Calculated properties

Task: estimate the r2SCAN meta-GGA result for Li$_{3}$Pd$_{4}$Ga$_{2}$ (P$\bar{3}$m1).
Answer: ⟨q$_{Bader}$⟩(Li) 0.85 e, ⟨q$_{Bader}$⟩(Pd) -0.80 e and ⟨q$_{Bader}$⟩(Ga) 0.34 e

Task: estimate the r2SCAN meta-GGA result for Hf$_{2}$Zn$_{2}$Al (Cmmm).
Answer: closest Zn–Zn contact distance 2.50 Å, nearest-neighbour bond length d(Zn–Al) 2.63 Å and nearest-neighbour bond length d(Hf–Zn) 2.84 Å

Task: estimate the r2SCAN+rVV10 result for RbInS2 (C2/c).
Answer: 46 component of the elastic stiffness tensor in Voigt notation 0.2 GPa

Task: estimate the r2SCAN meta-GGA result for TaAu$_{8}$ (I4/mmm).
Answer: ρ × λ (worst axis) 17.1 ×10⁻¹⁶ Ω m²